Relaxed structures from a DFT study of these cases:
- an O vacancy with added 2 H near the interface of SiO2 on Si(001) (model 3)
- an O vacancy near the interface of SiO2 on Si(001) (model 3)

They can include metastable forms and reference structures, such as a clean host or a free molecule. Learned potentials proposed many of the starting structures, and made any amorphous part.

A periodic cell (H8O68Si133), relaxed in r2SCAN:
209
Lattice="10.8886 0 0 0 10.8886 0 0.5359 0.1607 30.0152" pbc="T T T"
O 8.327 2.703 0.241
O 2.817 8.19 0.153
Si 4.391 4.111 0.628
Si 1.665 7.097 0.609
Si 3.93 9.318 0.631
Si 1.284 1.285 0.714
Si 9.14 9.1 0.73
Si 7.249 1.569 0.772
Si 9.443 3.772 0.827
Si 7.452 7.378 0.759
Si 2.82 5.409 1.856
Si 5.579 8.207 1.94
Si 2.824 0.03 1.973
Si 5.669 2.771 2.049
Si 8.324 5.516 1.957
Si 0.088 8.204 1.961
Si 8.298 10.841 2.089
Si 0.046 2.615 2.178
Si 4.226 1.381 3.327
Si 1.49 4.082 3.326
Si 4.225 6.759 3.265
Si 1.452 9.56 3.346
Si 6.982 4.16 3.392
Si 9.713 6.785 3.371
Si 6.844 9.56 3.408
Si 9.63 1.259 3.516
Si 2.85 8.146 4.635
Si 2.855 2.729 4.695
Si 0.159 5.427 4.735
Si 5.559 5.46 4.724
Si 8.279 8.157 4.69
Si 5.53 0.034 4.763
Si 8.288 2.73 4.754
Si 0.141 10.837 4.817
Si 1.502 1.363 6.093
Si 6.913 1.384 6.111
Si 4.208 4.083 6.079
Si 9.677 4.065 6.096
Si 1.517 6.807 6.065
Si 6.931 6.811 6.085
Si 4.173 9.508 6.063
Si 9.63 9.482 6.112
Si 2.855 5.446 7.446
Si 8.296 5.426 7.433
Si 11.017 8.131 7.442
Si 5.556 8.172 7.436
Si 2.836 10.871 7.444
Si 0.134 2.703 7.462
Si 5.558 2.733 7.461
Si 8.282 10.884 7.45
Si 9.648 1.344 8.827
Si 4.198 1.352 8.794
Si 1.498 4.068 8.804
Si 6.938 4.079 8.817
Si 4.214 6.804 8.82
Si 9.666 6.767 8.8
Si 1.471 9.51 8.807
Si 6.908 9.533 8.808
Si 8.28 8.133 10.121
Si 2.865 2.717 10.165
Si 8.277 2.702 10.193
Si 5.586 5.442 10.176
Si 11.016 5.4 10.165
Si 2.839 8.165 10.179
Si 5.544 10.902 10.165
Si 11.011 10.864 10.179
Si 1.51 1.348 11.514
Si 4.242 4.067 11.538
Si 9.651 4.06 11.547
Si 1.503 6.746 11.517
Si 6.947 6.802 11.538
Si 9.616 9.478 11.49
Si 4.196 9.552 11.539
Si 6.873 1.364 11.561
Si 10.954 8.065 12.812
Si 8.206 10.804 12.832
Si 11.036 2.687 12.863
Si 2.916 5.432 12.899
Si 8.279 5.416 12.917
Si 5.581 8.193 12.862
Si 2.858 10.919 12.93
Si 5.553 2.747 12.991
Si 9.589 1.28 14.084
Si 1.442 9.428 14.079
Si 1.542 4.045 14.21
Si 4.3 6.837 14.255
Si 9.631 6.765 14.284
Si 6.887 9.501 14.316
Si 4.202 1.385 14.395
Si 6.933 4.127 14.373
Si 10.891 10.694 15.364
Si 8.357 2.647 15.542
Si 11.068 5.4 15.543
Si 2.826 8.193 15.476
Si 3.006 2.945 15.731
Si 8.258 8.102 15.667
Si 5.587 10.912 15.741
Si 5.725 5.657 15.779
O 1.053 0.808 16.123
Si 10.113 3.639 16.73
Si 1.71 6.645 16.813
Si 4.047 4.604 16.935
Si 4.042 9.565 16.907
Si 9.44 9.664 16.882
Si 7.336 1.108 17.001
Si 0.787 1.97 17.22
O 2.298 2.569 17.225
Si 6.992 6.986 17.33
O 2.868 5.658 17.37
O 8.395 10.82 17.37
H 6.381 3.998 17.58
H 3.148 10.45 17.71
H 9.736 4.049 18.092
O 1.096 7.335 18.147
H 4.36 3.962 18.214
O 9.985 9.019 18.286
Si 5.462 8.464 18.377
O 7.104 1.846 18.459
O 11.15 1.218 18.551
Si 6.785 3.391 18.849
Si 10.698 7.752 19.001
O 9.699 6.478 19.096
O 6.076 9.781 19.183
Si 8.154 6.006 19.288
O 7.98 4.378 19.362
O 4.814 7.502 19.55
O 5.682 3.357 20.024
Si 10.902 1.296 20.142
O 4.778 0.903 20.502
O 9.32 1.214 20.52
O 11.201 8.219 20.462
O 0.632 2.696 20.624
Si 5.686 10.459 20.61
O 7.74 6.519 20.784
O 0.725 10.879 20.805
O 3.231 2.987 20.889
Si 4.738 2.453 20.981
Si 4.565 7.757 21.136
O 7.046 10.892 21.349
O 1.612 5.03 21.352
O 4.854 9.329 21.439
Si 10.99 9.509 21.412
Si 1.786 3.406 21.495
O 3.045 7.337 21.48
Si 8.606 0.235 21.608
O 9.385 9.705 21.579
O 5.529 6.844 22.053
Si 7.017 6.242 22.212
Si 2.336 6.131 22.29
O 5.313 2.604 22.491
O 6.988 4.662 22.593
O 0.79 9.244 22.84
O 1.557 2.869 22.998
O 8.781 0.886 23.068
O 3.475 5.293 23.08
O 1.34 6.74 23.399
O 7.72 7.038 23.43
Si 6.215 3.528 23.469
H 1.992 3.285 23.749
Si 0.685 8.1 23.972
O 7.204 2.563 24.306
O 10.048 7.773 24.303
Si 8.077 1.21 24.474
O 5.3 4.282 24.575
Si 3.921 5.112 24.612
Si 8.609 7.261 24.758
O 7.156 10.828 24.929
O 2.728 4.223 25.271
O 4.094 6.543 25.329
O 1.407 8.614 25.302
O 9.275 1.475 25.526
O 8.732 5.845 25.552
O 7.996 8.415 25.724
O 5.46 8.814 25.709
Si 6.884 9.576 25.933
H 2.868 10.598 25.891
O 0.752 2.688 26.124
Si 4.571 7.646 26.418
Si 2.181 9.433 26.458
Si 10.154 2.242 26.634
Si 2.024 3.575 26.576
O 9.381 3.626 27.001
Si 8.98 5.2 27.017
O 3.281 8.383 27.065
O 3.116 2.634 27.301
O 5.294 4.161 27.403
O 6.91 10.194 27.433
O 5.432 6.837 27.536
O 1.614 4.785 27.556
O 1.124 9.952 27.573
O 5.361 1.454 27.735
O 10.182 6.046 27.729
O 10.365 1.181 27.849
O 7.612 5.344 27.857
Si 4.559 2.832 27.996
Si 6.028 5.441 28.106
Si 6.135 0.243 28.497
Si 0.588 5.522 28.559
Si 11.029 10.765 28.568
O 9.916 9.741 29.168
O 1.401 6.711 29.29
H 7.693 7.306 29.342
O 5.081 10.204 29.308
O 7.201 0.938 29.484
O 4.396 3.126 29.582
O 10.932 4.432 29.614
H 2.349 2.379 29.732
O 5.756 5.355 29.708
O 0.939 0.345 29.89

A periodic cell (H8O68Si133, charge +2), relaxed in r2SCAN:
209
Lattice="10.8886 0 0 0 10.8886 0 0.5359 0.1607 30.0152" pbc="T T T"
O 2.823 8.197 0.135
O 8.332 2.705 0.236
Si 4.413 4.121 0.616
Si 1.667 7.109 0.591
Si 3.947 9.319 0.595
Si 1.286 1.306 0.704
Si 9.149 9.102 0.724
Si 7.259 1.565 0.76
Si 9.44 3.778 0.822
Si 7.458 7.38 0.751
Si 2.825 5.415 1.835
Si 2.833 0.036 1.941
Si 5.581 8.21 1.927
Si 5.681 2.775 2.041
Si 8.323 5.521 1.955
Si 0.096 8.211 1.957
Si 8.307 10.844 2.085
Si 0.046 2.625 2.175
Si 4.226 1.386 3.307
Si 1.491 4.093 3.311
Si 4.223 6.763 3.252
Si 1.461 9.573 3.331
Si 6.984 4.164 3.391
Si 9.714 6.792 3.362
Si 6.843 9.565 3.395
Si 9.632 1.266 3.513
Si 2.849 8.151 4.623
Si 5.525 0.038 4.747
Si 2.85 2.732 4.675
Si 0.157 5.432 4.724
Si 5.551 5.461 4.717
Si 8.274 8.162 4.678
Si 8.288 2.734 4.752
Si 0.146 10.845 4.811
Si 1.503 1.376 6.088
Si 6.905 1.385 6.098
Si 4.193 4.081 6.068
Si 9.675 4.076 6.091
Si 1.509 6.814 6.053
Si 6.922 6.818 6.073
Si 4.17 9.513 6.051
Si 9.624 9.49 6.099
Si 5.541 2.727 7.447
Si 2.839 5.445 7.434
Si 8.285 5.436 7.423
Si 11.003 8.134 7.429
Si 5.548 8.176 7.429
Si 2.833 10.873 7.435
Si 8.271 10.886 7.439
Si 11.018 2.716 7.459
Si 4.198 1.339 8.796
Si 9.635 1.354 8.809
Si 1.479 4.087 8.816
Si 6.913 4.085 8.791
Si 4.199 6.801 8.802
Si 9.643 6.785 8.796
Si 1.459 9.511 8.788
Si 6.904 9.53 8.806
Si 2.859 2.714 10.148
Si 8.265 8.142 10.14
Si 8.245 2.71 10.158
Si 5.575 5.45 10.162
Si 10.981 5.429 10.176
Si 2.815 8.153 10.156
Si 5.543 10.882 10.181
Si 10.986 10.856 10.155
Si 1.489 1.341 11.473
Si 4.23 4.07 11.517
Si 9.567 4.097 11.521
Si 1.458 6.792 11.533
Si 6.919 6.804 11.548
Si 4.195 9.488 11.529
Si 9.601 9.5 11.508
Si 6.888 1.362 11.553
Si 10.958 2.685 12.755
Si 2.886 5.442 12.852
Si 5.558 8.143 12.921
Si 10.928 8.124 12.874
Si 8.211 10.824 12.873
Si 2.829 10.865 12.861
Si 5.576 2.76 12.955
Si 8.225 5.441 12.962
Si 9.609 1.334 14.118
Si 1.423 4.077 14.074
Si 1.45 9.467 14.171
Si 4.281 1.274 14.26
Si 4.236 6.751 14.294
Si 9.586 6.807 14.321
Si 6.878 9.507 14.327
Si 6.906 4.1 14.426
Si 2.527 2.395 15.264
Si 10.988 10.876 15.443
Si 11.049 5.418 15.536
Si 2.826 8.16 15.522
Si 8.399 2.682 15.607
Si 8.23 8.163 15.73
Si 5.577 10.898 15.765
Si 5.475 5.411 15.851
O 1.287 1.292 16.008
Si 1.655 6.645 16.846
Si 10.101 3.768 16.869
Si 3.969 9.611 16.924
Si 7.265 1.204 17.016
O 2.605 2.971 16.956
Si 9.427 9.81 16.999
Si 3.743 4.376 17.313
Si 6.784 7.002 17.285
Si 0.961 2.3 17.357
O 2.69 5.569 17.537
O 8.363 10.958 17.455
H 3.009 10.536 17.599
O 0.95 7.376 18.095
H 9.784 4.165 18.249
O 6.827 2.041 18.34
Si 5.326 8.488 18.408
O 9.968 9.158 18.389
O 0.727 1.313 18.59
H 4.263 3.886 18.584
O 7.646 4.505 18.962
O 9.509 6.571 18.962
Si 10.587 7.782 19.012
Si 7.958 6.091 19.188
O 6.016 9.768 19.184
Si 7.042 3.116 19.553
O 4.704 7.503 19.564
Si 11.092 1.177 20.168
O 5.576 3.362 20.19
O 9.491 0.975 20.345
O 11.147 8.114 20.482
O 4.84 0.859 20.63
H 7.939 2.622 20.582
Si 5.725 10.399 20.664
O 0.613 2.594 20.786
O 7.685 6.422 20.753
O 0.888 10.727 20.768
O 3.173 2.835 21.03
Si 4.704 2.388 21.163
Si 4.532 7.712 21.178
O 7.169 10.774 21.252
O 1.625 4.953 21.41
O 3.018 7.289 21.536
O 4.902 9.267 21.491
Si 11.091 9.409 21.462
Si 8.71 0.18 21.564
Si 1.761 3.34 21.654
O 9.513 9.678 21.718
O 5.504 6.761 22.032
Si 6.995 6.177 22.214
Si 2.354 6.057 22.357
O 6.983 4.594 22.581
O 5.291 2.54 22.656
O 0.942 9.122 22.85
O 8.786 1.011 22.934
O 3.52 5.22 23.101
O 1.513 2.863 23.162
O 7.705 6.996 23.401
O 1.371 6.63 23.489
Si 6.246 3.506 23.554
H 1.955 3.287 23.908
Si 0.712 8.011 24.014
O 10.043 7.731 24.2
Si 8.159 1.211 24.418
O 7.265 2.562 24.363
O 5.37 4.321 24.637
Si 3.965 5.111 24.651
Si 8.619 7.228 24.722
O 7.272 10.795 24.843
O 2.779 4.223 25.316
O 4.116 6.575 25.298
O 9.397 1.447 25.424
O 1.349 8.526 25.381
O 8.744 5.814 25.513
O 8.036 8.391 25.689
O 5.51 8.828 25.672
H 2.806 10.561 25.796
Si 6.945 9.577 25.886
O 0.794 2.701 26.143
Si 4.616 7.669 26.394
Si 2.178 9.411 26.456
Si 10.191 2.225 26.596
Si 2.066 3.571 26.619
O 9.372 3.586 26.948
Si 8.994 5.167 26.982
O 3.33 8.411 27.044
O 3.145 2.607 27.326
O 5.303 4.163 27.405
O 6.962 10.222 27.375
O 5.47 6.84 27.503
O 1.669 4.778 27.604
O 1.167 9.953 27.599
O 5.404 1.455 27.728
O 10.211 6.008 27.674
O 10.363 1.155 27.808
O 7.636 5.33 27.834
Si 4.594 2.822 28.003
Si 6.052 5.443 28.089
Si 6.177 0.232 28.468
Si 0.598 5.523 28.553
Si 11.039 10.766 28.56
O 9.931 9.738 29.165
O 1.381 6.734 29.283
H 7.706 7.301 29.334
O 5.127 10.175 29.27
O 7.231 0.912 29.481
O 4.434 3.113 29.591
O 10.924 4.449 29.615
H 2.358 2.413 29.738
O 5.774 5.366 29.694
O 0.923 0.381 29.885

A periodic cell (H8O68Si133), relaxed in r2SCAN:
209
Lattice="10.8886 0 0 0 10.8886 0 0.5359 0.1607 30.0152" pbc="T T T"
O 2.818 8.198 0.141
O 8.328 2.709 0.234
Si 4.402 4.116 0.619
Si 1.663 7.107 0.597
Si 3.938 9.32 0.616
Si 1.29 1.302 0.708
Si 9.149 9.107 0.734
Si 7.254 1.569 0.762
Si 9.439 3.782 0.822
Si 7.457 7.388 0.761
Si 2.822 5.416 1.842
Si 5.581 8.216 1.939
Si 2.832 0.041 1.959
Si 5.68 2.78 2.044
Si 8.327 5.526 1.96
Si 0.096 8.213 1.963
Si 8.304 10.851 2.088
Si 0.046 2.627 2.172
Si 4.23 1.394 3.32
Si 1.491 4.094 3.32
Si 4.224 6.768 3.259
Si 1.46 9.575 3.342
Si 6.986 4.17 3.394
Si 9.717 6.797 3.373
Si 6.845 9.573 3.406
Si 9.632 1.273 3.515
Si 2.854 8.159 4.634
Si 2.859 2.744 4.69
Si 0.164 5.44 4.737
Si 5.56 5.473 4.722
Si 8.282 8.173 4.69
Si 5.534 0.049 4.762
Si 8.293 2.744 4.758
Si 0.147 10.853 4.814
Si 1.505 1.381 6.092
Si 6.915 1.4 6.113
Si 4.21 4.099 6.079
Si 9.682 4.082 6.101
Si 1.521 6.822 6.068
Si 6.931 6.829 6.083
Si 4.176 9.525 6.063
Si 9.633 9.501 6.112
Si 8.298 5.448 7.433
Si 5.559 8.191 7.439
Si 11.02 8.15 7.443
Si 2.839 10.89 7.444
Si 0.14 2.721 7.467
Si 5.561 2.753 7.463
Si 2.861 5.463 7.45
Si 8.286 10.904 7.455
Si 4.198 1.374 8.795
Si 9.652 1.366 8.834
Si 1.504 4.087 8.812
Si 6.941 4.104 8.819
Si 4.218 6.826 8.827
Si 9.667 6.789 8.803
Si 1.472 9.53 8.808
Si 6.91 9.554 8.813
Si 8.283 8.157 10.128
Si 2.868 2.733 10.177
Si 8.285 2.737 10.196
Si 11.022 5.425 10.168
Si 5.591 5.464 10.186
Si 2.839 8.189 10.183
Si 5.543 10.929 10.168
Si 11.013 10.881 10.187
Si 1.511 1.363 11.527
Si 4.242 4.093 11.549
Si 1.5 6.774 11.525
Si 6.955 6.825 11.549
Si 9.616 9.499 11.503
Si 4.19 9.582 11.542
Si 6.875 1.401 11.553
Si 9.665 4.091 11.558
Si 10.952 8.086 12.835
Si 8.207 10.849 12.825
Si 11.043 2.708 12.874
Si 2.905 5.455 12.907
Si 8.306 5.455 12.935
Si 5.579 8.223 12.854
Si 5.564 2.776 12.996
Si 2.85 10.933 12.954
Si 9.587 1.312 14.095
Si 1.426 9.44 14.12
Si 1.544 4.062 14.232
Si 4.291 6.871 14.242
Si 9.649 6.794 14.338
Si 6.881 9.55 14.292
Si 4.204 1.416 14.393
Si 6.962 4.154 14.371
Si 10.883 10.741 15.395
Si 2.812 8.187 15.509
Si 8.372 2.68 15.565
Si 11.082 5.392 15.602
Si 3.033 2.98 15.746
Si 5.75 5.711 15.721
Si 8.264 8.205 15.657
Si 5.579 10.936 15.73
O 1.066 0.876 16.101
Si 10.116 3.636 16.811
Si 4.152 4.612 16.917
Si 1.763 6.596 16.872
Si 3.986 9.636 16.898
Si 9.414 9.758 16.932
Si 7.281 1.177 16.998
O 2.335 2.603 17.245
Si 0.83 1.988 17.255
Si 6.912 7.13 17.25
O 2.96 5.64 17.431
O 8.365 10.915 17.449
H 3.073 10.547 17.645
H 4.687 3.947 18.113
H 9.725 4.02 18.182
O 1.067 7.267 18.179
O 6.854 2.008 18.338
O 9.988 9.034 18.292
Si 5.366 8.516 18.365
O 0.377 1.173 18.58
O 7.568 4.53 18.929
O 9.572 6.47 18.969
Si 10.631 7.705 18.973
Si 7.989 6.089 19.14
O 6.017 9.778 19.22
Si 6.986 3.128 19.51
O 4.742 7.499 19.508
O 5.501 3.341 20.136
Si 10.923 1.139 20.153
O 9.332 0.939 20.429
O 11.096 8.092 20.473
O 4.78 0.84 20.64
H 7.865 2.681 20.579
O 7.699 6.427 20.721
Si 5.654 10.377 20.686
O 0.518 2.546 20.76
O 0.753 10.721 20.804
Si 4.645 2.382 21.122
O 3.105 2.8 21.06
Si 4.504 7.677 21.106
O 1.552 4.909 21.401
Si 10.996 9.376 21.45
O 7.051 10.722 21.404
O 2.994 7.214 21.451
O 4.795 9.238 21.469
Si 1.666 3.287 21.616
Si 8.611 10.997 21.631
O 9.413 9.598 21.745
O 5.489 6.754 21.988
Si 6.984 6.178 22.159
Si 2.318 6.016 22.301
O 5.26 2.551 22.616
O 6.968 4.598 22.555
O 0.873 9.1 22.837
O 8.769 0.926 23.008
O 1.399 2.844 23.142
O 3.488 5.198 23.069
O 7.675 6.983 23.381
Si 6.217 3.507 23.507
O 1.366 6.616 23.456
H 1.888 3.259 23.86
Si 0.686 7.981 23.986
O 10.027 7.675 24.217
O 7.232 2.565 24.337
Si 8.11 1.209 24.449
O 5.346 4.317 24.608
Si 3.938 5.1 24.611
Si 8.581 7.211 24.701
O 7.2 10.817 24.901
O 2.761 4.216 25.303
O 4.089 6.561 25.277
O 1.326 8.499 25.358
O 9.333 1.458 25.477
O 8.694 5.809 25.522
O 8.003 8.39 25.662
O 5.475 8.817 25.685
H 2.79 10.529 25.777
Si 6.909 9.564 25.901
O 0.773 2.699 26.148
Si 4.58 7.645 26.382
Si 2.148 9.384 26.433
Si 10.169 2.232 26.615
Si 2.052 3.572 26.606
O 9.366 3.601 26.974
Si 8.977 5.179 26.989
O 3.292 8.381 27.036
O 3.135 2.613 27.32
O 5.314 4.142 27.4
O 6.939 10.181 27.406
O 5.439 6.818 27.49
O 1.654 4.782 27.59
O 1.138 9.945 27.57
O 5.386 1.437 27.724
O 10.201 6.022 27.668
O 10.362 1.165 27.828
O 7.626 5.341 27.855
Si 4.586 2.813 27.998
Si 6.038 5.434 28.088
Si 6.163 0.224 28.48
Si 0.589 5.528 28.547
Si 11.04 10.763 28.559
O 9.932 9.742 29.171
O 1.379 6.733 29.281
H 7.701 7.312 29.343
O 5.109 10.184 29.289
O 7.222 0.923 29.474
O 4.431 3.108 29.585
O 10.912 4.452 29.603
H 2.355 2.411 29.74
O 5.751 5.365 29.69
O 0.954 0.366 29.869

A periodic cell (H8O68Si133), relaxed in r2SCAN:
209
Lattice="10.8886 0 0 0 10.8886 0 0.5359 0.1607 30.0152" pbc="T T T"
O 8.328 2.703 0.241
O 2.818 8.191 0.154
Si 4.392 4.111 0.628
Si 1.666 7.098 0.609
Si 3.931 9.318 0.631
Si 1.285 1.286 0.714
Si 9.142 9.101 0.731
Si 7.25 1.569 0.771
Si 9.444 3.773 0.827
Si 7.453 7.378 0.759
Si 2.821 5.409 1.856
Si 5.58 8.208 1.941
Si 2.824 0.031 1.972
Si 5.67 2.771 2.049
Si 8.324 5.517 1.958
Si 0.089 8.204 1.961
Si 8.299 10.842 2.089
Si 0.047 2.616 2.178
Si 4.227 1.381 3.327
Si 1.49 4.082 3.326
Si 4.225 6.759 3.265
Si 1.452 9.56 3.346
Si 6.982 4.16 3.392
Si 9.714 6.785 3.371
Si 6.844 9.561 3.408
Si 9.63 1.259 3.516
Si 2.85 8.146 4.635
Si 2.855 2.73 4.695
Si 0.159 5.427 4.735
Si 5.559 5.46 4.724
Si 8.279 8.157 4.69
Si 5.531 0.034 4.763
Si 8.288 2.73 4.754
Si 0.142 10.837 4.817
Si 1.502 1.364 6.093
Si 6.913 1.384 6.111
Si 4.208 4.083 6.079
Si 9.677 4.066 6.096
Si 1.517 6.807 6.065
Si 6.931 6.812 6.085
Si 4.173 9.509 6.063
Si 9.63 9.483 6.112
Si 2.855 5.446 7.446
Si 8.296 5.426 7.433
Si 11.017 8.132 7.442
Si 5.556 8.172 7.436
Si 2.836 10.871 7.444
Si 0.134 2.703 7.462
Si 5.557 2.733 7.461
Si 8.282 10.884 7.45
Si 9.647 1.345 8.827
Si 4.198 1.353 8.794
Si 1.497 4.068 8.804
Si 6.938 4.079 8.817
Si 4.214 6.804 8.82
Si 9.665 6.767 8.8
Si 1.471 9.51 8.807
Si 6.908 9.533 8.808
Si 8.279 8.133 10.121
Si 2.864 2.717 10.165
Si 8.276 2.702 10.192
Si 5.585 5.442 10.176
Si 11.016 5.4 10.165
Si 2.839 8.165 10.179
Si 5.543 10.902 10.165
Si 11.01 10.864 10.18
Si 1.509 1.348 11.515
Si 4.241 4.067 11.538
Si 9.65 4.06 11.547
Si 1.502 6.746 11.517
Si 6.946 6.802 11.538
Si 9.615 9.478 11.49
Si 4.196 9.552 11.539
Si 6.873 1.365 11.561
Si 10.953 8.065 12.812
Si 8.205 10.803 12.832
Si 11.034 2.687 12.863
Si 2.915 5.431 12.899
Si 8.278 5.416 12.917
Si 5.58 8.192 12.861
Si 2.858 10.919 12.93
Si 5.552 2.747 12.991
Si 9.587 1.28 14.084
Si 1.441 9.428 14.079
Si 1.541 4.045 14.21
Si 4.299 6.837 14.255
Si 9.63 6.764 14.284
Si 6.886 9.501 14.316
Si 4.201 1.385 14.395
Si 6.931 4.127 14.373
Si 10.889 10.694 15.363
Si 8.355 2.647 15.542
Si 11.067 5.399 15.543
Si 2.825 8.193 15.477
Si 3.005 2.945 15.731
Si 8.257 8.101 15.667
Si 5.585 10.911 15.741
Si 5.724 5.657 15.779
O 1.05 0.81 16.122
Si 10.112 3.638 16.73
Si 1.71 6.644 16.813
Si 4.046 4.603 16.935
Si 4.042 9.564 16.908
Si 9.439 9.664 16.881
Si 7.334 1.108 17.001
Si 0.786 1.971 17.22
O 2.297 2.569 17.225
Si 6.991 6.985 17.33
O 2.868 5.658 17.37
O 8.394 10.819 17.371
H 6.378 3.998 17.581
H 3.15 10.449 17.713
H 9.736 4.048 18.093
O 1.095 7.334 18.147
H 4.359 3.96 18.213
O 9.984 9.018 18.285
Si 5.461 8.463 18.377
O 7.101 1.844 18.459
O 11.15 1.218 18.551
Si 6.783 3.39 18.849
Si 10.696 7.751 19
O 9.697 6.476 19.095
O 6.076 9.78 19.183
Si 8.153 6.005 19.287
O 7.979 4.377 19.361
O 4.814 7.501 19.55
O 5.68 3.356 20.025
Si 10.902 1.296 20.141
O 4.777 0.902 20.501
O 9.319 1.214 20.52
O 11.2 8.218 20.461
O 0.632 2.695 20.624
Si 5.685 10.459 20.61
O 7.739 6.518 20.784
O 0.724 10.878 20.804
O 3.23 2.985 20.891
Si 4.737 2.451 20.982
Si 4.564 7.756 21.136
O 7.046 10.892 21.349
O 1.612 5.029 21.351
O 4.855 9.329 21.44
Si 10.989 9.508 21.411
Si 1.785 3.405 21.495
O 3.044 7.337 21.481
Si 8.606 0.235 21.608
O 9.384 9.705 21.579
O 5.529 6.843 22.053
Si 7.016 6.241 22.212
Si 2.336 6.131 22.289
O 5.314 2.601 22.491
O 6.987 4.66 22.593
O 0.79 9.243 22.839
O 1.554 2.87 22.999
O 8.781 0.886 23.068
O 3.475 5.293 23.08
O 1.34 6.739 23.399
O 7.72 7.037 23.429
Si 6.215 3.526 23.469
H 1.984 3.289 23.751
Si 0.685 8.099 23.971
O 7.204 2.562 24.306
O 10.048 7.773 24.304
Si 8.078 1.209 24.475
O 5.299 4.28 24.575
Si 3.921 5.111 24.612
Si 8.609 7.261 24.758
O 7.156 10.828 24.929
O 2.726 4.223 25.271
O 4.095 6.542 25.329
O 1.408 8.613 25.302
O 9.276 1.474 25.526
O 8.732 5.844 25.551
O 7.995 8.414 25.724
O 5.46 8.814 25.709
Si 6.885 9.575 25.933
H 2.871 10.597 25.892
O 0.753 2.687 26.125
Si 4.572 7.645 26.418
Si 2.182 9.432 26.458
Si 10.155 2.241 26.634
Si 2.026 3.575 26.577
O 9.382 3.625 27.001
Si 8.981 5.2 27.017
O 3.281 8.381 27.066
O 3.119 2.633 27.301
O 5.296 4.161 27.403
O 6.911 10.193 27.434
O 5.433 6.837 27.536
O 1.617 4.785 27.557
O 1.125 9.951 27.573
O 5.363 1.454 27.735
O 10.184 6.046 27.727
O 10.366 1.18 27.85
O 7.614 5.344 27.857
Si 4.562 2.831 27.995
Si 6.03 5.441 28.106
Si 6.137 0.243 28.497
Si 0.589 5.522 28.559
Si 11.03 10.765 28.568
O 9.917 9.741 29.168
O 1.402 6.712 29.289
H 7.695 7.306 29.342
O 5.082 10.205 29.308
O 7.203 0.938 29.483
O 4.397 3.126 29.582
O 10.932 4.433 29.614
H 2.349 2.38 29.731
O 5.757 5.355 29.708
O 0.94 0.345 29.89
